Computed values

Q: What does SOGGA give for the (100) surface of CoAlGe in P4/nmm (9.7 Å film)?
A: The density of states within about 0.2 eV of the Fermi energy is 0.566 states/eV per atom and the largest atomic spin magnetic moment is 0.000 μB.

Task: estimate the SevenNet-l3i5 (machine-learned potential) result for a gallium substitutional on zinc (site 2 of 2) in BeZn₃O₄ in Pmn2₁, no. 31 (1 in 12).
Answer: energy of substitution 0.00 eV

Task: estimate the r²SCAN result for RuRh6Pd in P4/mmm.
Answer: lattice constant a 3.806 Å and length of lattice vector c 7.636 Å

Task: estimate the GGA-PBEsol result for Sr2GdNbO6 in P21/c.
Answer: lattice constant a 5.789 Å, b 5.906 Å, length of lattice vector c 10.05 Å and β angle of the conventional unit cell 124.9 degrees

Task: estimate the r²SCAN result for the (001) surface of NiTi in Pnma, no. 62 (10.1 Å film).
Answer: mean nearest-neighbor separation 2.437 Å, slab thickness between the outermost nuclei 8.519 Å and shortest nearest-neighbor distance 2.324 Å

Q: What does rMS-RPBEl give for the (100) surface of Hg₃Zn₂Te₅ in I4̄m2, no. 119 (8.9 Å film) (remark: doubtful: it includes the strain energy of another functional's geometry)?
A: The surface energy σ is 0.09 J/m2.

Q: What does r²SCAN give for the (110) surface of galena (PbS) in Fm-3m (12.5 Å film)?
A: The mean nearest-neighbor separation is 2.760 Å, the slab thickness between the outermost nuclei is 10.78 Å and the shortest nearest-neighbor distance is 2.745 Å.

Task: estimate the r²SCAN result for the (010) surface of Sr₂CaAu in Pnma, no. 62 (5.2 Å film).
Answer: surface energy σ 0.46 J/m2

Q: What does GGA-PBEsol give for YRh₂Ga₂ in Cmme, no. 67?
A: The density of states within about 0.4 eV of the Fermi energy is 0.509 states/eV per atom.

Q: What does HISS give for CdSnZnO3 in P21/m?
A: The calculated VBM–CBM gap is 2.19 eV.

Task: estimate the r²SCAN result for the (010) surface of V₃Mo in Cmcm, no. 63 (8.4 Å film).
Answer: density of states within about 0.2 eV of the Fermi energy 1.242 states/eV per atom

Q: What does r²SCAN give for Sn substituting for Ge (next to 3 Cu and 6 Sc) in ScCuGe in P31m (1 in 9)?
A: The lattice constant a is 6.541 Å, the length of lattice vector c is 3.993 Å, the ⟨d⟩ from the doped site to its 9 NNs is 2.780 Å and the volume change per atom is 2.080 %.

Q: What does PET-OMat-S (machine-learned potential) give for BaCa₂Mg in P4mm, no. 99 (remark: without LO-TO splitting)?
A: The highest-frequency Γ mode without LO–TO splitting is 180 cm-1.

Task: estimate the GGA-PBEsol result for the (100) surface of ScGeSe in P4/nmm (7.3 Å film).
Answer: E_vac − E_VBM 4.99 eV

Task: estimate the HSE result for the (100) surface of PdTl₂Br₂Cl₄ in I4/mmm, no. 139 (10.4 Å film).
Answer: mean nearest-neighbor separation 2.581 Å, slab thickness between the outermost nuclei 10.31 Å and shortest nearest-neighbor distance 2.300 Å

Q: What does GGA-PBEsol give for a cadmium substitutional on arsenic in KAs₄O₆Br in P6/mmm, no. 191 (1 in 12)?
A: The energy of substitution is 2.30 eV.

Task: estimate the HSE result for the (010) surface of LiAg₃Ru₂O₆ in C2/m, no. 12 (8.9 Å film).
Answer: net magnetic moment μ 0.20 μ_B/atom

Task: estimate the GGA-PBEsol result for NaLiMgTe2 in Cm.
Answer: θD from elastic constants 205.2 K

Task: estimate the TASK result for FeIn₂S₄ (iron indium sulfide) in I4̄2m, no. 121.
Answer: largest atomic spin magnetic moment 3.486 μB

Task: estimate the r²SCAN result for Nb₃Si₂ in P4/mbm, no. 127.
Answer: density of states within about 0.4 eV of the Fermi energy 0.542 states/eV per atom

Task: estimate the MACE-MPA-0 (machine-learned potential) result for a strontium substitutional on calcium (13-fold site) in Ca₄In₂O in I4₁/amd, no. 141 (1 in 16).
Answer: energy of substitution 0.29 eV

Task: estimate the r²SCAN result for Zr substituting for Hf in HfCo2Al in Fm-3m (1 in 8).
Answer: density of states within about 0.4 eV of the Fermi energy 0.367 states/eV per atom, spin polarisation near the Fermi level 70.62 %, cell spin magnetic moment 8 μB and largest atomic spin magnetic moment 0.777 μB

Q: What does r2SCAN+rVV10 give for the (311) surface of L12 Fe3Ga in Pm-3m (4.3 Å film)?
A: The calculated VBM–CBM gap is 0.00 eV.

Q: What does r2SCAN+D3(BJ)-ATM give for an indium substitutional on strontium in BaSr₂AlO₄F in I4/mcm, no. 140 (1 in 8)?
A: The energy of substitution is 5.25 eV.